{"formula": "Sc₄SiAsS₂", "sg": "P2/m", "case": "Sn(As), 1 out of 4", "xc": "HISS", "remark": "doubtful: the average over energy may be far from the value at the Fermi level itself, and can even change the other way", "density of electronic states g(E) within roughly 0.4 eV on either side of the Fermi level [states/eV per atom]": 0.182}
{"formula": "ScHfP2", "sg": "R-3m", "case": "(10-10) surface, 10.6 Å film", "xc": "vdW-DF2", "work function [eV]": 3.97}
{"formula": "V₃Cu", "sg": "Cmmm", "case": "(010) slab, 9.7 Å thick film", "xc": "hybrid DFT (HSE06)", "work function [eV]": 4.41}
{"formula": "Zr4C3O", "sg": "Cmmm", "case": "neutral H interstitial, 32-atom cell, from the pure elements", "xc": "DFT (r2SCAN)", "defect formation enthalpy ΔH_f [eV]": 1.10}
{"formula": "YScAl₂N₄", "sg": "R3m", "case": "(112̄0) slab, 7.8 Å thick film", "xc": "rev-vdW-DF2", "electron affinity (EA) [eV]": 2.79}
{"formula": "Ru₃Pt₅", "sg": "P4/mmm", "case": "(110) slab, 9.6 Å thick film", "xc": "hybrid DFT (HSE06)", "remark": "doubtful", "density of electronic states g(E) within roughly 0.2 eV on either side of the Fermi level [states/eV per atom]": 0.930}
{"formula": "Ta₂Se", "case": "V(Ta) (q = 0) (14-fold site) in a sheet, 54-atom host supercell", "xc": "mBEEF", "remark": "doubtful", "work function [eV]": 4.03}
{"formula": "Rh₅Co", "sg": "P3̄m1", "case": "(101̄0) slab, 6.9 Å thick film", "xc": "DFT (r2SCAN)", "remark": "doubtful", "average nearest-neighbor distance [Å]": 2.554, "slab thickness between the outermost nuclei [Å]": 6.001, "shortest nearest-neighbor distance [Å]": 2.450}
{"formula": "Zr₂CoNiBi₂", "sg": "P4̄m2", "xc": "r2SCAN+rVV10", "remark": "doubtful", "mixing enthalpy with respect to F4̄3m ZrNiBi and F4̄3m ZrCoBi [meV/atom]": -0.880}
{"formula": "KLiPdCl6", "sg": "P312", "case": "(11-20) surface, 9.4 Å film", "xc": "DFT (r2SCAN)", "electron affinity (EA) [eV]": 7.01}
{"formula": "palladium silicide (Pd₂Si)", "sg": "P31m", "xc": "HISS", "density of electronic states g(E) within roughly 0.4 eV on either side of the Fermi level [states/eV per atom]": 0.165}
{"formula": "Ta₂WTe₆", "sg": "C2/m", "xc": "r2SCAN+D3(BJ)", "density of electronic states g(E) within roughly 0.4 eV on either side of the Fermi level [states/eV per atom]": 0.298}
{"formula": "Cu₃Al₂", "sg": "R3̄m", "case": "(101̄1) slab, 9.3 Å thick film", "xc": "DFT (r2SCAN)", "specific surface energy [J m⁻²]": 1.39}
{"formula": "Ba₂SrSeO₆", "sg": "Fm3̄m", "xc": "hybrid DFT (HSE06)", "calculated VBM–CBM gap [eV]": 4.77}
{"formula": "GeSi₃C₃Sn", "sg": "Amm2", "case": "(010) slab, 10.3 Å thick film", "xc": "hybrid DFT (HSE06)", "remark": "doubtful: it includes the strain energy of another functional's geometry", "specific surface energy [J m⁻²]": 1.60}
{"formula": "Ag₂RuBr₆", "case": "V(Ag) (q = 0) in a sheet, 36-atom host supercell, chemical potentials taken from the elemental phases", "xc": "DFT-PBEsol", "defect formation enthalpy ΔH_f [eV]": 0.65}
{"formula": "AuTlBr₄", "sg": "C2/m", "xc": "MN12-SX", "remark": "doubtful", "calculated max. energy gap near E_F [eV]": 1.769}
{"formula": "BeCu2SiTe4", "sg": "I-42m", "xc": "PET-OMAD-S (machine-learned potential)", "G_VRH [GPa]": 29.14, "polycrystalline Young's modulus (Hill) [GPa]": 75.13, "stiffness matrix element C11 [GPa]": 84.46, "stiffness matrix element C12 [GPa]": 45.93, "stiffness matrix element C13 [GPa]": 46.44, "stiffness matrix element C33 [GPa]": 88.10}
{"formula": "sodium borohydride (NaBH₄)", "sg": "P4₂/nmc", "case": "(001) slab, 11.6 Å thick film", "xc": "TPSS", "electron affinity (EA) [eV]": 0.76}
{"formula": "V₅Ru₆Zn", "sg": "Cmmm", "case": "(010) slab, 6.3 Å thick film", "xc": "HISS", "remark": "doubtful: it includes the strain energy of another functional's geometry", "specific surface energy [J m⁻²]": 3.27}
{"formula": "Hf2Nb3C5", "sg": "C2/m", "case": "Ta substituting for Nb (site 1 of 2), 1 in 9", "xc": "r2SCAN+SOC", "remark": "doubtful: it includes the strain energy of another functional's geometry", "substitution energy [eV]": -0.18}
{"formula": "4Hb-tantalum disulfide", "case": "As(S) (site 1 of 2), 1 out of 24", "xc": "r2SCAN+D3(BJ)", "density of electronic states g(E) within roughly 0.4 eV on either side of the Fermi level [states/eV per atom]": 0.492}
{"formula": "ordered YSc₁.₅In₀.₅N₃", "sg": "C2", "case": "V(Sc) (q = 0) (site 2 of 3), 36-atom host supercell, chemical potentials taken from the elemental phases", "xc": "PET-OMat-S (machine-learned potential)", "defect formation enthalpy ΔH_f [eV]": 8.52}
{"formula": "NiPo", "sg": "P63/mmc", "case": "neutral Po vacancy, 32-atom cell, Ni-rich", "xc": "hybrid DFT (HSE06)", "remark": "doubtful: it includes the strain energy of another functional's geometry", "defect formation enthalpy ΔH_f [eV]": 1.47}